DFT results

[r²SCAN] Sc4MgB4ON2 in R-3m: formation energy = -1.6 eV atom⁻¹
[r²SCAN+rVV10] In2GeTe3 in Immm: formation energy = -0.3 eV atom⁻¹
[vdW-DF-cx] Re2Os in R3m: formation energy = 0.0 eV atom⁻¹
[r²SCAN] Ba2CuReN4 in P21/m: formation energy = -0.8 eV atom⁻¹